DFT results

| compound | space group | system | theory | remark | result |
|---|---|---|---|---|---|
| CsCl-type TiCo | - | Pd_Ti, substitution level 1/16 | DFT (PBEsol) | - | density of states N(E) averaged over approximately E_F ± 0.4 eV 1.009 states/eV per atom; degree of spin polarisation around E_F 9.03 %; total magnetic moment per cell 5.649 μB; maximum local spin moment 0.611 μB |
| Mg7Zn | P-6m2 | - | SCAN+rVV10 | doubtful | density of states N(E) averaged over approximately E_F ± 0.4 eV 0.315 states/eV per atom |